Computed values

LAK gives H4SnNCl3 [R3] a computed minimum direct band gap of 3.106 eV. WC predicts that BaMgPb [P4/nmm] has a N(E) within ~0.2 eV of EF of 0.225 states/eV per atom. r²SCAN predicts that ordered Cd0.5Hg0.5Te0.75S0.25 [P1] (-3% uniaxial deformation along [001]) has a strain energy per atom of 2.161 meV per atom and a uniaxial normal stress (compression negative) of -0.644 GPa. PET-OMAD-S (machine-learned potential) predicts that Sc3S2 [R-3m] has an incompressibility of 83 GPa. G0W0+BSE gives CO2 [Pbcn] (at p = 3 GPa) a ground-state direct-exciton binding energy of 4.033 eV and an index of refraction n at a wavelength of 589 nm accounting for electron-hole attraction of 1.509. In the lab, CO2 (cubic) at ambient pressure shows a refractive index of 1.4 (at 589 nm, solid CO2). MS1 gives ordered PbSi0.25Ge0.75 [R3m] a N(E) within ~0.2 eV of EF of 0.399 states/eV per atom. SevenNet-l3i5 (machine-learned potential) predicts that HfZr4C4O [I4/mmm] has an elastic stiffness constant C44 of 109.0 GPa, a polycrystalline Poisson's ratio ν (Hill average) of 0.286, a speed of sound (longitudinal, polycrystalline) of 7.257 km/s, a polycrystalline transverse sound velocity of 3.971 km/s and a Debye temperature ΘD from the average sound velocity of 562.5 K. HSE gives Ag2F3 [P4/mmm] (remark: doubtful: the run may have ended in a false, metastable or unconverged electronic or spin state) a computed electronic band gap of 0.00 eV. r2SCAN+rVV10 gives Pt4ZrSTe9 [Cm] a Pt-site bond distance averaged over the first neighbor shell of 2.672 Å. PET-OMAD-S (machine-learned potential) gives PtAlO4 [P-421m] a ΔE vs. I41md order of 2.118 meV per atom. MS0 gives Hf2Ir2Co2SnAl [P-4m2] a N(E) within ~0.2 eV of EF of 0.245 states/eV per atom, a spin polarization P close to the Fermi level of 99.99 % and a largest single-site spin moment (m_max) of 1.536 μB. r²SCAN predicts that MgSr2PdO5 [Immm] has a volume per atom of 14.1 Å³/atom. optPBE-vdW predicts that Cu3Au-type PtNi3 (-1.5% uniaxial deformation along [110]) has a volume per atom of 12.3 Å³/atom. r2SCAN+rVV10 predicts that LaRuC2 [Cmcm] has a N(E) within ~0.2 eV of EF of 0.521 states/eV per atom. PET-OMat-S (machine-learned potential) gives RuMnIr6 [P4/mmm] a Debye temperature ΘD from the average sound velocity of 431.4 K. GGA-PBEsol predicts that MoRu2B4 [Immm] has a volume per atom of 9.1 Å³/atom.